DFT results

r2SCAN run on Y4Pd3Pt (Pm, #6) finished: elastic constant C44 = 37.6 GPa, elastic constant C55 = 29.4 GPa, elastic constant C66 = 40.4 GPa, elastic constant C15 = 1.1 GPa, elastic constant C25 = 0.3 GPa, elastic constant C35 = -0.3 GPa
r2SCAN run on Pd2AuSn2 (P3m1) finished: elastic constant C11 = 150 GPa, elastic constant C12 = 110 GPa, elastic constant C13 = 86.4 GPa, elastic constant C33 = 164 GPa, elastic constant C44 = 11.4 GPa, elastic constant C14 = -6.0 GPa